Calculated properties

Task: estimate the optB86b-vdW result for the (0001) face of α-quartz germanium(IV) oxide (space group P3_221, No. 154) (7.7 Å slab) (remark: doubtful: it includes the strain energy of another functional's geometry).
Answer: surface energy per unit area 0.91 J/m^2

Q: What does PET-OMAD-S+D3(BJ) (machine-learned potential) give for the (100) face of ordered SrCaSi0.5Ge0.5 (space group Pmn2_1, No. 31) (9.8 Å slab)?
A: The surface energy per unit area is 0.98 J/m^2.

Q: What does rigid-ion Morse (force field) give for the (11-20) surface of MgSiO3 (space group R3c) (4.9 Å film)?
A: The surface energy per unit area is 1.68 J/m^2.

Task: estimate the WC result for the (110) face of LiBi (space group P4/mmm, No. 123) (11.8 Å slab) (remark: doubtful: it includes the strain energy of another functional's geometry).
Answer: surface energy per unit area 0.42 J/m^2

Task: estimate the LDA result for the (11-20) face of ordered GeS0.5Te0.5 (space group R3m, No. 160) (4.0 Å slab).
Answer: surface energy per unit area 0.38 J/m^2

Task: estimate the PET-MAD-S 1.6 (machine-learned potential) result for the (110) face of TiNbRu2 (space group Fm-3m, No. 225) (4.4 Å slab).
Answer: surface energy per unit area 2.27 J/m^2

Q: What does MACE-MPA-0 (machine-learned potential) give for the (110) face of ordered NiGe0.5Si0.5 (space group Pmm2, No. 25) (4.5 Å slab)?
A: The surface energy per unit area is 0.82 J/m^2.

Task: estimate the PBEsol result for the (100) face of ordered Sc0.6Al0.4N (space group C2/m, No. 12) (17.7 Å slab).
Answer: surface energy per unit area 3.45 J/m^2

Task: estimate the PBEsol result for the (11-20) surface of MgZnSe2 (space group R3m) (6.1 Å film).
Answer: surface energy per unit area 0.47 J/m^2

Q: What does r2SCAN+rVV10 give for the (010) face of ditantalum pentoxide (space group Pmmn, No. 59) (19.5 Å slab) (remark: doubtful: it includes the strain energy of another functional's geometry)?
A: The surface energy per unit area is 0.97 J/m^2.

Q: What does PET-OMat-S (machine-learned potential) give for the (001) face of MoPt2-type VNi2 (11.3 Å slab)?
A: The surface energy per unit area is 2.52 J/m^2.

Q: What does LDA give for the (100) face of tetragonal zirconium oxide sulfide (7.2 Å slab) (remark: doubtful: it includes the strain energy of another functional's geometry)?
A: The surface energy per unit area is 1.54 J/m^2.

Task: estimate the PBE result for the (010) face of PdNiGe2 (space group Pmc2_1, No. 26) (18.0 Å slab) (remark: doubtful: it includes the strain energy of another functional's geometry).
Answer: surface energy per unit area 1.41 J/m^2

When SiO2 (phase not stated) is measured, the mean surface energy is 0.307 J/m² (silica).
Task: estimate the non-SCC DFTB (tight binding) result for the (001) face of stishovite (silicon(IV) oxide) (space group P4_2/mnm, No. 136) (12.1 Å slab).
Answer: surface energy per unit area 2.35 J/m^2

Task: estimate the PBEsol result for the (010) face of In3Ga3Sb2As4 (space group Cm, No. 8) (19.2 Å slab).
Answer: surface energy per unit area 0.57 J/m^2

Q: What does PBE give for the (110) face of gupeiite (triiron silicide) (4.0 Å slab)?
A: The surface energy per unit area is 2.20 J/m^2.

Q: What does PET-OMat-S (machine-learned potential) give for the (11-20) surface of Be2Co4GaGe (space group R-3m) (5.8 Å film)?
A: The surface energy per unit area is 1.94 J/m^2.

Q: What does PBEsol give for the (010) face of ordered Sn0.5Si0.5O2 (space group P2_1/c, No. 14) (6.8 Å slab)?
A: The surface energy per unit area is 1.15 J/m^2.

Task: estimate the vdW-DF2 result for the (11-20) face of ordered Hg0.25Cd0.5Zn0.25O (space group P3m1, No. 156) (6.9 Å slab) (remark: doubtful: it includes the strain energy of another functional's geometry).
Answer: surface energy per unit area 0.82 J/m^2

Task: estimate the PBEsol result for the (11-20) face of BaZrO2 (space group R3m, No. 160) (7.5 Å slab) (remark: doubtful: it includes the strain energy of another functional's geometry).
Answer: surface energy per unit area 0.21 J/m^2

Task: estimate the PBEsol result for the (11-20) face of hexagonal ferrous telluride (6.0 Å slab).
Answer: surface energy per unit area 0.98 J/m^2

Q: What does PET-MAD-S 1.6 (machine-learned potential) give for the (10-10) surface of AlIn2Ga3As6 (space group P31m) (18.4 Å film)?
A: The surface energy per unit area is 0.53 J/m^2.

Task: estimate the PET-MAD-S 1.6+D3(BJ) (machine-learned potential) result for the (111) surface of antifluorite Li2S (space group Fm-3m) (13.1 Å film).
Answer: surface energy per unit area 0.60 J/m^2

Q: What does PBE give for the (001) face of orthorhombic nickel monosilicide (space group Pnma, No. 62) (5.6 Å slab)?
A: The surface energy per unit area is 1.79 J/m^2.